Calculated properties

Q: What does DD-PBE0 on HSE06 geometries give for a complex of substitutional S on the C site and substitutional B on the C site in 4H-SiC (P6$_3$mc, no. 186) (4H polytype, charge 0, spin 1/2, on the hexagonal site of C and the quasi-cubic site of C, about C1 symmetry, nucleus: C with 4 Si at 1.84 to 1.89 Å, 1.84 Å from the atom with the most spin) (remark: probably depends on the cell's size)?
A: The ¹³C isotropic hyperfine parameter a$_{iso}$ is 37.1 MHz, the anisotropic ¹³C HFC A$_{aniso}$ (A∥ = A$_{iso}$ + 2A_aniso) is 0.64 MHz and the net spin within the atom's Voronoi cell is 0.026 electrons.

Q: What does DD-PBE0 on HSE06 geometries give for a complex of a substitutional Al atom and a substitutional Al atom in cubic diamond (C) (charge +1, spin 1/2, about Cs symmetry, nucleus: C with 3 C at 1.50 to 1.53 Å and 1 Al at 1.86 Å, 2.8 Å from the atom with the most spin, mean of 2 alike)?
A: The ¹³C isotropic hyperfine parameter a$_{iso}$ is 15.4 MHz, the anisotropic ¹³C HFC A$_{aniso}$ (A∥ = A$_{iso}$ + 2A_aniso) is 8.67 MHz and the net spin within the atom's Voronoi cell is 0.069 electrons.